{"compound": "planar-constrained hexagonal h-GaN with 25% of the cations replaced by Mg and 12.5% by Nb", "system": "relaxed lattice parameters and positions (zero stress), one Ga₃₀Mg₁₂Nb₆N₄₈ SQS, no configurational averaging", "method": "GGA-PBEsol", "remark": "not checked against measurements", "a-axis lattice parameter [Å]": 3.423, "lattice constant c [Å]": 4.521}